Computed values

formula; space group; system; theory; remark; result; observed
In4Ga2NSb5; P3m1; -; PBEsol; -; density of states within about 0.4 eV of the Fermi energy 0.146 states/eV per atom; -
NaSb3F10; P6_3; neutral V_F defect (site 2 of 4), 28-atom cell, from the pure elements; r2SCAN+D3(BJ)-ATM; doubtful: it includes the strain energy of another functional's geometry; energy of formation 4.93 eV; -
NbSiC2; R3m; (11-20) facet, 9.6 Å film; AM05; -; work function Φ 3.75 eV; -
ScAlN2; P4/mmm; (110) surface, 6.4 Å film; LDA; -; EA 2.53 eV; -
Y3Sc4N7; R3m; Sr_Y defect (site 3 of 3), 1 in 9; PBEsol; doubtful: it relaxed to a cell whose proportions differ from the given one's by over 8%; substitutional energy 3.77 eV; -
Ge2CO2; I-4m2; 2D slab, 3 layers; PBE0@PBE; -; EA 5.05 eV; -
Si7C4Ge3; R3m; P_C defect (site 4 of 4), 25% P; PBE; -; "lattice parameter a 3.473 Å; c 63.45 Å; mean dopant–neighbour distance over the 4 closest atoms 2.284 Å; change in average atomic volume 11.40 %"; -
SrMg2N2; P-3m1; (11-20) facet, 5.5 Å film; PBE; -; γ_surf 1.40 J m⁻²; -
CoRhAl; P3m1; -; AM05; -; "density of states within about 0.2 eV of the Fermi energy 0.888 states/eV per atom; mean carrier speed at the Fermi energy 2.900 10⁵ m/s; spin polarisation of the electronic states near the Fermi level -34.33 %; largest single-site spin moment (m_max) 0.907 μB"; -
SnHf2SiO8; Imm2; -; PBE; -; "computed widest gap in the density of states around EF 2.619 eV; computed E_LUMO − E_HOMO 2.619 eV"; -
Ir4Pd4Ge3Si5; Pm; -; PBEsol; -; mean nearest-neighbour (NN) distance of palladium for a coordination number of 10 2.680 Å; -
2H-gallium arsenide; -; (11-20) facet, 4.0 Å film; vdW-DF-C09; doubtful: it includes the strain energy of another functional's geometry; γ_surf 0.65 J m⁻²; GaAs (zinc-blende, F-43m): surface energy = 0.86 J/m² ((110) face)
magnesium chloride (MgCl2); P4_2/mnm; S_Cl defect, under -1% of biaxial strain in the (001) plane, 1 in 16; PET-OMat-S+D3(BJ) (machine-learned potential); -; substitutional energy 2.85 eV; -
HZO (HfZrO4); Pc; (010) facet, 15.1 Å film; PBEsol; -; computed Eg^dir 3.582 eV; -
4H-silicon carbide; -; (10-10) facet, 10.7 Å film, hydrogen-capped; PBE0@PBE; -; computed E_gap 4.23 eV; bulk SiC (4H, P63mc): band gap = 3.2 eV (300 K)
hexagonal gallium phosphide; -; (10-10) facet, 13.3 Å film; PBE+D3(BJ); -; valence band maximum below the vacuum level 5.17 eV; GaP (F-43m): ionisation energy = 6.01 eV